Within DFT-r2SCAN, tetragonal GaPd2LaGe (P4/nmm) is found to have a density of states at the Fermi energy of 0.67 per eV per atom.

triclinic CaB4O6F2 (P-1) was studied in r²SCAN + SOC, where its valence-band spin-splitting energy equals 0.00 meV, its spin-splitting parameter α of the valence band equals 0.00 eV Å, its spin-splitting energy ΔE (CB) equals 0.00 meV and its spin-splitting parameter α of the conduction band equals 0.00 eV Å.

tetragonal GdLaO2Br2 (P4mm) was studied in r²SCAN+rVV10, where its mean Bader atomic volume of lanthanum equals 18.9 Å3, its mean Bader atomic volume of gadolinium equals 15.9 Å3, its mean Bader atomic volume of oxygen equals 12.6 Å3 and its mean Bader atomic volume of bromine equals 31.8 Å3.

orthorhombic Ta2NiO6 (Pbcn) was studied in r²SCAN+U, where its m_e* along a equals 1.8 m_0, its electron effective mass m_e* along the c direction equals 3.9 m_0 and its electron mass parallel to the b-axis equals 5.4 m_0.